DFT results

| crystal | system | method | remark | core-level Mo 3d5/2 binding energy (from the Fermi level, calibrated to one measured line) [eV] | core-level Mo 3d5/2 binding-energy shift (relative to the substrate's own line) [eV] |
|---|---|---|---|---|---|
| adsorbate-free Mo (110) facet | surface Mo atom (bonded to H and 10 Mo; level with the adsorbate-free surface's top heavy atom; one of 2 alike) beside the adsorbed product of the step Et* → CH2=CH2* + H* (earlier: Et is adsorbed alone), coverage 0.89 per nm² | PBEsol ΔSCF on r²SCAN+rVV10 geometries | the product may have lower forms | 227.71 | -0.19 |